Task: estimate the MS1 result for the (110) surface of HfV2WN2 (P4mm) (4.3 Å film) (remark: doubtful: it includes the strain energy of another functional's geometry).
Answer: surface energy per unit area 1.96 J/m^2

Task: estimate the vdW-DF3-opt1 result for the (110) SrCuGe surface (I4₁md, no. 109) (thickness t = 7.6 Å) (remark: doubtful: it includes the strain energy of another functional's geometry).
Answer: surface energy per unit area 0.96 J/m^2

Q: What does DFT-HSE06 give for the (100) surface of Zn7Al (I4/mmm) (3.9 Å film) (remark: doubtful: it includes the strain energy of another functional's geometry)?
A: The surface energy per unit area is 0.92 J/m^2.

Task: estimate the DFT-PBEsol result for the (110) Mg₂NiAg surface (P4/mmm, no. 123) (thickness t = 10.8 Å).
Answer: surface energy per unit area 1.16 J/m^2

Q: What does DFT-r2SCAN give for the (001) surface of Ti6CN2 (P42/mnm) (4.6 Å film)?
A: The surface energy per unit area is 2.83 J/m^2.

Q: What does Stillinger-Weber (force field) give for the (112̄0) Cd₂HgZn₂Se₅ surface (R3m, no. 160) (thickness t = 8.3 Å)?
A: The surface energy per unit area is 0.76 J/m^2.

Q: What does MACE-MPA-0 (machine-learned potential) give for the (010) double perovskite strontium yttrium tantalate surface (thickness t = 11.7 Å)?
A: The surface energy per unit area is 1.06 J/m^2.

Q: What does AM05 give for the (001) MnAu₈Cu₂ surface (C2/m, no. 12) (thickness t = 12.1 Å) (remark: doubtful: it includes the strain energy of another functional's geometry)?
A: The surface energy per unit area is 1.61 J/m^2.

Q: What does EAM (force field) give for the (100) TaMo₈ surface (I4/mmm, no. 139) (thickness t = 9.4 Å)?
A: The surface energy per unit area is 2.41 J/m^2.

Q: What does MS-PBEl give for the (112̄0) LaNi₂In surface (R3̄m, no. 166) (thickness t = 8.8 Å) (remark: doubtful: it includes the strain energy of another functional's geometry)?
A: The surface energy per unit area is 1.16 J/m^2.

Task: estimate the DFT-HSE06 result for the (100) Li₃UO₄ surface (I4/mmm, no. 139) (thickness t = 6.7 Å) (remark: doubtful: it includes the strain energy of another functional's geometry).
Answer: surface energy per unit area 0.74 J/m^2

Q: What does MACE-MPA-0 (machine-learned potential) give for the (0001) Mn₃Ge surface (P6₃/mmc, no. 194) (thickness t = 8.2 Å)?
A: The surface energy per unit area is 1.62 J/m^2.

Task: estimate the r2SCAN+SOC result for the (100) Pd₂Au₂Bi surface (P4/mbm, no. 127) (thickness t = 3.6 Å) (remark: doubtful: it includes the strain energy of another functional's geometry).
Answer: surface energy per unit area 1.12 J/m^2

Task: estimate the MACE-MPA-0 (machine-learned potential) result for the (112̄0) BaLaNi₂As₂ surface (P3̄m1, no. 164) (thickness t = 4.1 Å).
Answer: surface energy per unit area 0.84 J/m^2

Task: estimate the vdW-DF-cx result for the (0001) NiGeO₃ surface (R3̄, no. 148) (thickness t = 13.6 Å) (remark: doubtful: it includes the strain energy of another functional's geometry).
Answer: surface energy per unit area 1.19 J/m^2

Q: What does DFT-HSE06 give for the (100) MgZn₂Te₃ surface (I4̄m2, no. 119) (thickness t = 6.5 Å)?
A: The surface energy per unit area is 0.32 J/m^2.

Q: What does DFT (LDA) give for the (112̄0) ordered AlP₀.₂Sb₀.₈ surface (R3m, no. 160) (thickness t = 6.4 Å) (remark: doubtful: it includes the strain energy of another functional's geometry)?
A: The surface energy per unit area is 0.76 J/m^2.

Q: What does TM give for the (110) Ti₂VCN₂ surface (I4/mmm, no. 139) (thickness t = 8.3 Å) (remark: doubtful: it includes the strain energy of another functional's geometry)?
A: The surface energy per unit area is 1.71 J/m^2.

Q: What does PBEsol+U give for the (112̄0) Li₃CuCl₄ surface (R3m, no. 160) (thickness t = 9.5 Å) (remark: doubtful: it includes the strain energy of another functional's geometry)?
A: The surface energy per unit area is 0.21 J/m^2.

Task: estimate the DFT-HSE06 result for the (100) MgHg₂S₃ surface (Cmc2₁, no. 36) (thickness t = 18.4 Å).
Answer: surface energy per unit area 0.19 J/m^2

Task: estimate the PET-OMat-S (machine-learned potential) result for the (100) MgZn₂S₂Te surface (Imm2, no. 44) (thickness t = 6.0 Å).
Answer: surface energy per unit area 0.32 J/m^2

Task: estimate the DFT-HSE06 result for the (110) Co₅CuGa₄ surface (P4/mmm, no. 123) (thickness t = 8.0 Å) (remark: doubtful: it includes the strain energy of another functional's geometry).
Answer: surface energy per unit area 0.53 J/m^2

Task: estimate the HSE12 result for the (100) BaIrAs₂ surface (Cmcm, no. 63) (thickness t = 11.5 Å) (remark: doubtful: it includes the strain energy of another functional's geometry).
Answer: surface energy per unit area 0.89 J/m^2

Task: estimate the DFT-HSE06 result for the (110) surface of Sc5Ni4Zn (P4/mmm) (6.7 Å film) (remark: doubtful: it includes the strain energy of another functional's geometry).
Answer: surface energy per unit area 1.39 J/m^2

Q: What does DFT-HSE06 give for the (101) MnPt₄Ni₅ surface (P4/m, no. 83) (thickness t = 9.2 Å) (remark: doubtful: it includes the strain energy of another functional's geometry)?
A: The surface energy per unit area is 1.66 J/m^2.

Task: estimate the EAM (force field) result for the (110) Ti₂MoCu surface (Fm3̄m, no. 225) (thickness t = 4.3 Å).
Answer: surface energy per unit area 1.60 J/m^2

Q: What does DFT-r2SCAN give for the (100) LaAuO₃ surface (P2₁/m, no. 11) (thickness t = 11.4 Å)?
A: The surface energy per unit area is 0.68 J/m^2.

Q: What does SevenNet-0 (machine-learned potential) give for the (100) La₂Sc₂BiSb surface (I4mm, no. 107) (thickness t = 4.5 Å)?
A: The surface energy per unit area is 0.71 J/m^2.

Q: What does DFT-PBEsol give for the (100) ScGaAl surface (Pnma, no. 62) (thickness t = 9.9 Å)?
A: The surface energy per unit area is 1.71 J/m^2.

Q: What does PET-OMAD-S (machine-learned potential) give for the (11-20) surface of Pb3SnS3Se (R3m) (6.3 Å film) (remark: doubtful: the cell's symmetry or starting geometry may have kept it from a lower structure)?
A: The surface energy per unit area is 0.54 J/m^2.

Task: estimate the BEEF-vdW result for the (001) Zr₂IrP surface (P2₁/m, no. 11) (thickness t = 7.1 Å) (remark: doubtful: it includes the strain energy of another functional's geometry).
Answer: surface energy per unit area 1.78 J/m^2

Q: What does WC give for the (110) Ti₃TaIn₂ surface (P4/mmm, no. 123) (thickness t = 7.0 Å) (remark: doubtful: it includes the strain energy of another functional's geometry)?
A: The surface energy per unit area is 1.82 J/m^2.